- Ca₄GeTe₅ (space group I4, tetragonal): PBEsol frequency of the lowest Γ-point optical mode (negative values denote imaginary frequencies) 54.83 cm⁻¹, mean high-frequency relative permittivity 8.999, orientation-averaged phonon thermal conductivity at 300 K 3.252 W m-1 K-1, lattice thermal conductivity perpendicular to the c axis at 300 K 3.192 W m-1 K-1, κL along the c axis at 300 K 3.370 W m-1 K-1, mean κ_lat of the monoisotopic crystal at T = 300 K 3.306 W m-1 K-1
- stannite Cu2CdSnS4 (space group I-42m), -1.2% uniaxial strain along [001]: r2SCAN frequency of the lowest Γ-point optical mode (negative values denote imaginary frequencies) 60.06 cm⁻¹
- In₂TeS₄ (space group C2/m, monoclinic): LDA frequency of the lowest Γ-point optical mode (negative values denote imaginary frequencies) 41.98 cm⁻¹
- Al₇As₃Sb₄ (space group R3m, rhombohedral): r2SCAN frequency of the lowest Γ-point optical mode (negative values denote imaginary frequencies) 33.99 cm⁻¹, orientation-averaged phonon thermal conductivity at 300 K 32.13 W m-1 K-1, lattice thermal conductivity perpendicular to the c axis at 300 K 37.21 W m-1 K-1, κL along the c axis at 300 K 21.96 W m-1 K-1, mean κ_lat of the monoisotopic crystal at T = 300 K 32.66 W m-1 K-1
- CoScSi (space group P4/nmm, tetragonal), in the LuCoSi lattice: PET-OMat-S (machine-learned potential) frequency of the lowest Γ-point optical mode (negative values denote imaginary frequencies) 158.8 cm⁻¹
- Ga₂ScLa (space group P4/mmm, tetragonal): HSE06 frequency of the lowest Γ-point optical mode (negative values denote imaginary frequencies) 85.78 cm⁻¹
- CaPbF6 (space group Fm-3m), at 6 GPa: PBEsol frequency of the lowest Γ-point optical mode (negative values denote imaginary frequencies) -94.51 cm⁻¹, mean high-frequency relative permittivity 2.111, long-wavelength refractive index n∞ averaged over polarisation directions 1.453, double refraction (ne − no) 0.000
- ZrHfBa₂O₆ (space group Fm-3m, cubic), (001) plane strained biaxially by -3%: MACE-MPA-0+D3(BJ) (machine-learned potential) frequency of the lowest Γ-point optical mode (negative values denote imaginary frequencies) -117.9 cm⁻¹
- L12 Pt3Pb (space group Pm-3m): PBEsol frequency of the lowest Γ-point optical mode (negative values denote imaginary frequencies) 84.40 cm⁻¹
- InNiRuSc (space group F-43m, cubic): HSE06 frequency of the lowest Γ-point optical mode (negative values denote imaginary frequencies) 175.0 cm⁻¹
- In₂Cd₂Zn₃S₈ (space group F222, orthorhombic), -3.6% biaxial (001) strain at constant perpendicular cell length: r2SCAN frequency of the lowest Γ-point optical mode (negative values denote imaginary frequencies) 33.83 cm⁻¹
- Ca2AuCuP2 (space group P-6m2), +0.5% biaxial strain in the (10-10) plane: PBEsol frequency of the lowest Γ-point optical mode (negative values denote imaginary frequencies) 68.90 cm⁻¹
- Hf₂CSe (space group R3m, rhombohedral): PBEsol frequency of the lowest Γ-point optical mode (negative values denote imaginary frequencies) 138.8 cm⁻¹, ρab (phonon-limited, 300 K) 21.47 uOhm cm, phonon-limited resistivity along the c axis at 300 K 32.58 uOhm cm, λe-ph 0.124, electron mean free path λ (300 K) 21.14 nm
- Si2Ge3C (space group Imm2): LDA frequency of the lowest Γ-point optical mode (negative values denote imaginary frequencies) 98.21 cm⁻¹
- CdRh₃ (space group P6₃/mmc, hexagonal): PBEsol frequency of the lowest Γ-point optical mode (negative values denote imaginary frequencies) 75.00 cm⁻¹, ρab (phonon-limited, 300 K) 25.59 uOhm cm, phonon-limited resistivity along the c axis at 300 K 45.51 uOhm cm, λe-ph 0.468, electron mean free path λ (300 K) 3.821 nm
- KIn2 (space group Imma): r2SCAN frequency of the lowest Γ-point optical mode (negative values denote imaginary frequencies) 57.50 cm⁻¹
- CdHg3Zn4S8 (space group P3m1): Stillinger-Weber (force field) frequency of the lowest Γ-point optical mode (negative values denote imaginary frequencies) 24.00 cm⁻¹
- SnZrGe2O7 (space group C2): MACE-MPA-0 (machine-learned potential) frequency of the lowest Γ-point optical mode (negative values denote imaginary frequencies) -39.03 cm⁻¹
- Rb4TeSeS4 (space group Cm): SevenNet-l3i5 (machine-learned potential) frequency of the lowest Γ-point optical mode (negative values denote imaginary frequencies) 25.67 cm⁻¹
- GaVO₃ (space group R-3, rhombohedral), in the VAlO₃ lattice: PBEsol frequency of the lowest Γ-point optical mode (negative values denote imaginary frequencies) 38.39 cm⁻¹
- PtCuRu₂O₈ (space group Immm, orthorhombic): PET-OMat-S (machine-learned potential) frequency of the lowest Γ-point optical mode (negative values denote imaginary frequencies) 133.7 cm⁻¹
- Bi₄InTl₃Ba₄ (space group Cm, monoclinic), in the Ba₄Tl₃InSb₄ lattice: PBEsol frequency of the lowest Γ-point optical mode (negative values denote imaginary frequencies) 33.32 cm⁻¹
- W₃Te₄ (space group P6₃/m, hexagonal), under uniaxial strain of +3% in the [1-100] direction, other dimensions fixed: PBEsol frequency of the lowest Γ-point optical mode (negative values denote imaginary frequencies) 44.37 cm⁻¹
- Ta2Nb3Mn (space group R-3m): MACE-MPA-0 (machine-learned potential) frequency of the lowest Γ-point optical mode (negative values denote imaginary frequencies) 99.48 cm⁻¹